β-Si3N4 in P63/m, interstitial Ta, charge +1, spin 1, about S6 symmetry, nucleus: N with 3 Si at 1.76 to 1.77 Å and 1 Ta at 2.41 Å, 2.41 Å from the atom with the most spin, mean of 6 alike / r2SCAN on HSE06 geometries (remark: in a test radical the isotropic part was over 25% off the all-electron value) / ¹⁴N Fermi contact hyperfine constant 0.09 MHz / ¹⁴N anisotropic hyperfine constant b (A∥ = a + 2b) -0.12 MHz